Simulation summary

With GGA-PBEsol, we obtain for the band of the O-H stretch of OH bonded to Si (one mode per cell) at the reacting site before the step O-SiMe3* + SiH2Cl2 → O-SiH2Cl* + SiMe3Cl (earlier: SiMe3(NMe2) binds at O-H and loses NMe2 as HNMe2) on α-cristobalite SiO2(101) surface with 4.9 single silanol groups per nm² (lateral cell size 1.6 nm²) a ⟨d⟩ of the stretching bonds of 0.975 Å.